Simulation summary

Calculations on the anti-anatase-structured Mo$_{2}$N(100)–Sb(0001) interface with r2SCAN+rVV10 yield a work of separation W$_{sep}$ of 1.52 J m-2, a contact angle θ of 0 ° and a metal–substrate distance of 2.37 angstrom.